## MoP (P-6m2), Ag-for-P substitution
PBEsol on r2SCAN geometries results
remark: not checked against measurements
solution energy of Ag relative to bulk Ag and bulk P: 4.03 eV